Simulation summary

Task: estimate the PBE0 result for BaAg2SnS4 (I222, no. 23) (at the r²SCAN equilibrium geometry).
Answer: calculated band-gap energy 2.0 eV
Experimentally, it has a band gap of 1.88 eV (orthorhombic, single crystal).

Q: What does HSEsol give for Cd2SiO4 (Fddd)?
A: The calculated band-gap energy is 3.2 eV.

Task: estimate the G₀W₀@HSE06 result for K3B6O10Cl (R3m) (on the r2SCAN structure).
Answer: calculated band-gap energy 9.2 eV

Q: What does HSE06, corrected for spin-orbit coupling give for Cs2ZnSn3Se8 (P212121) (remark: it relaxed far from the starting structure)?
A: The calculated band-gap energy is 2.3 eV.
In the lab, Cs2ZnSn3Se8 (P212121) shows a band gap of 2.12 eV (orthorhombic).

Q: What does HSE give for Na6Si3OS8 (P21/c) (on the r2SCAN structure)?
A: The calculated band-gap energy is 4.6 eV.
Experimentally, Na6Si3OS8 (monoclinic) has a band gap of 3.57 eV.

Q: What does vdW-DF3-opt2 give for half-Heusler ZrNiSn (F-43m)?
A: The calculated band-gap energy is 0.5 eV.
In the lab, it shows a band gap of 0.66 eV (half-Heusler, single crystal, ARPES).

Task: estimate the r²SCAN result for AlSb (F-43m).
Answer: calculated band-gap energy 1.5 eV
Experimentally, it has a band gap of 1.6 eV (zincblende, 0 K).

Q: What does r2SCAN0 give for defect chalcopyrite HgGa2Se4 (I-4, no. 82)?
A: The calculated band-gap energy is 2.8 eV.
Experimentally, it has a band gap of 1.95 eV (defect chalcopyrite, 298 K).